With r2SCAN meta-GGA, we obtain for AlSrON (space group Pca2$_{1}$, #29) (300 K) a phonon frequency below which 50% of the heat is carried for a grain size of 100 nm of 89 1/cm and a phonon frequency below which 90% of the heat is carried for a grain size of 100 nm of 478 1/cm. With r2SCAN+rVV10, we obtain for ordered CdTe$_{0.5}$Se$_{0.5}$ (space group P3m1, #156) (300 K) a phonon frequency below which 50% of the heat is carried for a grain size of 100 nm of 35 1/cm and a phonon frequency below which 90% of the heat is carried for a grain size of 100 nm of 89 1/cm. With r2SCAN meta-GGA, we obtain for ScGd$_{3}$O$_{6}$ (space group Cmc2$_{1}$, #36) (600 K) a phonon frequency below which 50% of the heat is carried for a grain size of 100 nm of 54 1/cm and a phonon frequency below which 90% of the heat is carried for a grain size of 100 nm of 282 1/cm. With r2SCAN+rVV10, we obtain for GeTeSe (space group P1, #1) (600 K) a phonon frequency below which 50% of the heat is carried for a grain size of 100 nm of 43 1/cm and a phonon frequency below which 90% of the heat is carried for a grain size of 100 nm of 87 1/cm. With r2SCAN+rVV10, we obtain for SrCaSn2Te4 (space group P2/m) (at 300 K) a phonon frequency below which 50% of the heat is carried for a grain size of 100 nm of 40 1/cm and a phonon frequency below which 90% of the heat is carried for a grain size of 100 nm of 93 1/cm. Calculations on MgAs$_{4}$ (space group P4$_{1}$2$_{1}$2, #92) (600 K) with r2SCAN meta-GGA yield a phonon frequency below which 50% of the heat is carried for a grain size of 100 nm of 47 1/cm and a phonon frequency below which 90% of the heat is carried for a grain size of 100 nm of 84 1/cm. Calculations on La$_{2}$CN$_{3}$Cl (space group Cmmm, #65) (300 K) with r2SCAN meta-GGA yield a phonon frequency below which 50% of the heat is carried for a grain size of 100 nm of 77 1/cm and a phonon frequency below which 90% of the heat is carried for a grain size of 100 nm of 247 1/cm. With r2SCAN+rVV10, we obtain for Ga$_{2}$CaBa$_{2}$P$_{4}$ (space group C2/m, #12) (600 K) a phonon frequency below which 50% of the heat is carried for a grain size of 100 nm of 55 1/cm and a phonon frequency below which 90% of the heat is carried for a grain size of 100 nm of 156 1/cm. With r2SCAN meta-GGA, we obtain for VCuLiO$_{4}$ (space group Imma, #74) (300 K) a phonon frequency below which 50% of the heat is carried for a grain size of 100 nm of 111 1/cm and a phonon frequency below which 90% of the heat is carried for a grain size of 100 nm of 427 1/cm. Calculations on Hf$_{2}$Ba$_{3}$O$_{5}$S$_{2}$ (space group I4/mmm, #139) (600 K) with r2SCAN meta-GGA yield a phonon frequency below which 50% of the heat is carried for a grain size of 100 nm of 85 1/cm and a phonon frequency below which 90% of the heat is carried for a grain size of 100 nm of 288 1/cm. With r2SCAN meta-GGA, we obtain for Ga$_{2}$Ca$_{3}$N$_{4}$ (space group C2/c, #15) (600 K) a phonon frequency below which 50% of the heat is carried for a grain size of 100 nm of 78 1/cm and a phonon frequency below which 90% of the heat is carried for a grain size of 100 nm of 283 1/cm. Calculations on MgHgSn2As4 (space group I-4) (at 300 K) with r2SCAN+rVV10 yield a phonon frequency below which 50% of the heat is carried for a grain size of 100 nm of 51 1/cm and a phonon frequency below which 90% of the heat is carried for a grain size of 100 nm of 102 1/cm. Calculations on manganotapiolite (Ta$_{2}$MnO$_{6}$) (300 K) with r2SCAN+U yield a phonon frequency below which 50% of the heat is carried for a grain size of 100 nm of 88 1/cm and a phonon frequency below which 90% of the heat is carried for a grain size of 100 nm of 269 1/cm. With r2SCAN meta-GGA, we obtain for Ca2InTaO6 (space group P21/c) (at 300 K) a phonon frequency below which 50% of the heat is carried for a grain size of 100 nm of 79 1/cm and a phonon frequency below which 90% of the heat is carried for a grain size of 100 nm of 273 1/cm. With r2SCAN+rVV10, we obtain for GaHg$_{2}$CuTe$_{4}$ (space group I$\bar{4}$2m, #121) (300 K) a phonon frequency below which 50% of the heat is carried for a grain size of 100 nm of 37 1/cm and a phonon frequency below which 90% of the heat is carried for a grain size of 100 nm of 81 1/cm. Calculations on Sb$_{2}$AsSe$_{2}$ (space group C2/m, #12) (300 K) with r2SCAN+rVV10 yield a phonon frequency below which 50% of the heat is carried for a grain size of 100 nm of 40 1/cm and a phonon frequency below which 90% of the heat is carried for a grain size of 100 nm of 93 1/cm. Calculations on Ag2ScInO4 (space group P-3m1) (at 600 K) with r2SCAN meta-GGA yield a phonon frequency below which 50% of the heat is carried for a grain size of 100 nm of 109 1/cm and a phonon frequency below which 90% of the heat is carried for a grain size of 100 nm of 292 1/cm. Calculations on NbLi$_{3}$O$_{4}$ (space group Pmn2$_{1}$, #31) (300 K) with r2SCAN meta-GGA yield a phonon frequency below which 50% of the heat is carried for a grain size of 100 nm of 93 1/cm and a phonon frequency below which 90% of the heat is carried for a grain size of 100 nm of 281 1/cm. With r2SCAN+U, we obtain for Cr$_{2}$Ni$_{3}$O$_{8}$ (space group C222$_{1}$, #20) (600 K) a phonon frequency below which 50% of the heat is carried for a grain size of 100 nm of 82 1/cm and a phonon frequency below which 90% of the heat is carried for a grain size of 100 nm of 162 1/cm. Calculations on Al$_{2}$SrTe$_{4}$ (space group I422, #97) (300 K) with r2SCAN+rVV10 yield a phonon frequency below which 50% of the heat is carried for a grain size of 100 nm of 51 1/cm and a phonon frequency below which 90% of the heat is carried for a grain size of 100 nm of 308 1/cm. With r2SCAN meta-GGA, we obtain for NbP2S8 (space group P-4n2) (at 300 K) a phonon frequency below which 50% of the heat is carried for a grain size of 100 nm of 40 1/cm and a phonon frequency below which 90% of the heat is carried for a grain size of 100 nm of 111 1/cm. Calculations on TiMg$_{2}$Y$_{3}$S$_{8}$ (space group R$\bar{3}$m, #166) (300 K) with r2SCAN meta-GGA yield a phonon frequency below which 50% of the heat is carried for a grain size of 100 nm of 63 1/cm and a phonon frequency below which 90% of the heat is carried for a grain size of 100 nm of 174 1/cm. With r2SCAN meta-GGA, we obtain for spinel Sn$_{3}$N$_{4}$ (space group Fd$\bar{3}$m, #227) (600 K) a phonon frequency below which 50% of the heat is carried for a grain size of 100 nm of 92 1/cm and a phonon frequency below which 90% of the heat is carried for a grain size of 100 nm of 232 1/cm. With r2SCAN+U, we obtain for LuMoO4 (space group C2/c) (at 300 K) a phonon frequency below which 50% of the heat is carried for a grain size of 100 nm of 81 1/cm and a phonon frequency below which 90% of the heat is carried for a grain size of 100 nm of 351 1/cm. With r2SCAN+U, we obtain for MoTaHfO$_{6}$ (space group P$\bar{3}$1c, #163) (600 K) a phonon frequency below which 50% of the heat is carried for a grain size of 100 nm of 88 1/cm and a phonon frequency below which 90% of the heat is carried for a grain size of 100 nm of 267 1/cm. With r2SCAN meta-GGA, we obtain for NiBiIO$_{6}$ (space group P$\bar{3}$1c, #163) (300 K) a phonon frequency below which 50% of the heat is carried for a grain size of 100 nm of 73 1/cm and a phonon frequency below which 90% of the heat is carried for a grain size of 100 nm of 303 1/cm. With r2SCAN+rVV10, we obtain for BiNaCs$_{2}$ (space group P6$_{3}$/mmc, #194) (300 K) a phonon frequency below which 50% of the heat is carried for a grain size of 100 nm of 29 1/cm and a phonon frequency below which 90% of the heat is carried for a grain size of 100 nm of 55 1/cm. With r2SCAN meta-GGA, we obtain for Ir$_{2}$ZrK$_{3}$O$_{9}$ (space group P6$_{3}$/mmc, #194) (300 K) a phonon frequency below which 50% of the heat is carried for a grain size of 100 nm of 69 1/cm and a phonon frequency below which 90% of the heat is carried for a grain size of 100 nm of 209 1/cm. Calculations on Mg2GaSbO6 (space group R3) (at 600 K) with r2SCAN meta-GGA yield a phonon frequency below which 50% of the heat is carried for a grain size of 100 nm of 101 1/cm and a phonon frequency below which 90% of the heat is carried for a grain size of 100 nm of 213 1/cm. Calculations on ZrCrSbO$_{6}$ (space group P4$_{2}$nm, #102) (600 K) with r2SCAN+U yield a phonon frequency below which 50% of the heat is carried for a grain size of 100 nm of 108 1/cm and a phonon frequency below which 90% of the heat is carried for a grain size of 100 nm of 284 1/cm. With r2SCAN+U+rVV10, we obtain for MoCl$_{3}$ (space group P$\bar{3}$1c, #163) (600 K) a phonon frequency below which 50% of the heat is carried for a grain size of 100 nm of 51 1/cm and a phonon frequency below which 90% of the heat is carried for a grain size of 100 nm of 107 1/cm. With r2SCAN meta-GGA, we obtain for Mg$_{2}$OS (space group Pmmn, #59) (600 K) a phonon frequency below which 50% of the heat is carried for a grain size of 100 nm of 167 1/cm and a phonon frequency below which 90% of the heat is carried for a grain size of 100 nm of 446 1/cm.